First-principles data

r²SCAN+rVV10 gives a-Ti₀.₄₆Nb₀.₃₂Ta₀.₂₂O₂.₂₇ (remark: a learned potential made the glass; this method failed its lab check; its conductivities tend to be low) a 600 K thermal conductivity by the Allen-Feldman (AF) method of 1.03 W m-1 K-1. r²SCAN+rVV10 predicts that amorphous silicon zirconium oxynitride (Si₀.₈₉Zr₀.₁₁O₀.₃₄₈N₁.₁₀₁) (remark: a learned potential made the glass) has a Cahill-Watson-Pohl minimum thermal conductivity at T = 300 K of 1.5 W m-1 K-1, a glass-limit thermal conductivity from Cahill's formula for T ≫ ΘD of 2.0 W m-1 K-1, a P-wave velocity VP of 8.67 km/s and a vT of 4.88 km/s. r2SCAN predicts that the H interstitial in a-O-La-Al (20 at.% La and 20 at.% Al, balance O) (arithmetic mean over sites) (remark: the same calculation in HSE06 failed its lab check; a learned potential made the glass) has a (+/0) thermodynamic transition level above the valence band edge of 3.91 eV, a (0/−) thermodynamic transition level above the valence band edge of 1.57 eV and a (+/−) thermodynamic transition level above the valence band edge of 2.74 eV. r²SCAN+rVV10 gives a-In₀.₈Al₀.₁₃Zn₀.₀₇Ox (remark: a learned potential made the glass) a harmonic cV at 500 K of 0.451 J g⁻¹ K⁻¹ and a harmonic cV at 600 K of 0.464 J g⁻¹ K⁻¹. HSE06 gives O vacancy in amorphous Al2SiO5 (mean over sites) (remark: this method missed its lab check; a learned potential made the glass; HSE06 spreads holes too much in silica) an unrelaxed charge transition level from E_VBM, +1 → +2 in the +1 geometry of 0.95 eV, a vertical defect level below Ec, charge state +1 to +2 of 4.79 eV, an unrelaxed charge transition level from E_VBM, +1 → 0 in the +1 geometry of 5.37 eV, a vertical defect level below Ec, charge state +1 to 0 of 0.37 eV, an unrelaxed charge transition level from E_VBM, -1 → 0 in the -1 geometry of 3.03 eV and a vertical defect level below Ec, charge state -1 to 0 of 2.71 eV. r²SCAN+rVV10 gives a-Te₀.₅₉Sb₀.₁₇Ge₀.₁₃Se₀.₁₁ (remark: a learned potential made the glass; its conductivities tend to be high) a Cahill-Watson-Pohl minimum thermal conductivity at T = 300 K of 0.24 W m-1 K-1, a glass-limit thermal conductivity from Cahill's formula for T ≫ ΘD of 0.25 W m-1 K-1, a P-wave velocity VP of 2.24 km/s and a vT of 1.20 km/s. HSE06 predicts that holes trapped by the film itself in a-Al-N (50 at.% N, balance Al) (remark: this method missed its lab check in oxides; a learned potential made the glass) has a std. dev. over sites, vertical level vs. VBM, +1 → 0 of 0.20 eV. r2SCAN predicts that Fe₀.₇₄B₀.₁₃Sc₀.₁₃ metallic glass (remark: a learned potential made the glass) has a mass density ρm of 6.49 g cm⁻³. r²SCAN+rVV10 gives a-In₀.₇₈Ga₀.₁₃Hf₀.₀₉Ox (remark: a learned potential made the glass; this method failed its lab check; its conductivities tend to be low) a harmonic Allen-Feldman heat conductivity at 300 K of 0.786 W m-1 K-1 and a thermal diffusivity at 300 K of 0.314 mm²/s. r²SCAN+rVV10 gives amorphous Hf31Zr29La21Nb19 oxide (remark: a learned potential made the glass; this method failed its lab check; its conductivities tend to be low) a 600 K thermal conductivity by the Allen-Feldman (AF) method of 0.951 W m-1 K-1. r²SCAN+rVV10 gives amorphous Al64Si29Mg7 oxide (remark: a learned potential made the glass; this method failed its lab check; its conductivities tend to be low) a harmonic Allen-Feldman heat conductivity at 300 K of 1.23 W m-1 K-1 and a thermal diffusivity at 300 K of 0.550 mm²/s. r²SCAN+rVV10 predicts that a-Ge₀.₄₆Te₀.₅₄Ox (remark: a learned potential made the glass) has a harmonic cV at 100 K of 0.192 J g⁻¹ K⁻¹, a harmonic cV at 150 K of 0.272 J g⁻¹ K⁻¹, a harmonic cV at 200 K of 0.333 J g⁻¹ K⁻¹, a harmonic cV at 250 K of 0.379 J g⁻¹ K⁻¹, a harmonic cV at 300 K of 0.415 J g⁻¹ K⁻¹ and a harmonic cV at 400 K of 0.463 J g⁻¹ K⁻¹. r²SCAN+rVV10 predicts that a-Si₀.₈₇B₀.₁₃Ox (remark: a learned potential made the glass; the cells have voids) has a harmonic cV at 500 K of 0.991 J g⁻¹ K⁻¹ and a harmonic cV at 600 K of 1.06 J g⁻¹ K⁻¹. r²SCAN+rVV10 predicts that amorphous B55Ca45 oxide (remark: a learned potential made the glass) has a harmonic cV at 500 K of 1.01 J g⁻¹ K⁻¹ and a harmonic cV at 600 K of 1.07 J g⁻¹ K⁻¹. r²SCAN+rVV10 gives a-Te₀.₈₈Ge₀.₁₂ (remark: a learned potential made the glass; this method failed its lab check; its conductivities tend to be low) a 600 K thermal conductivity by the Allen-Feldman (AF) method of 0.136 W m-1 K-1. r²SCAN+rVV10 predicts that a-Sb₀.₃₁Ge₀.₂₈Te₀.₂₆Se₀.₁₅ (remark: a learned potential made the glass) has a dens. of 5.585 g cm⁻³, an elastic modulus of 28.291 GPa, a mean coordination number ⟨r⟩ of 2.930, an average bond length of 2.715 Å and a formation energy per atom of 0.019 eV/atom.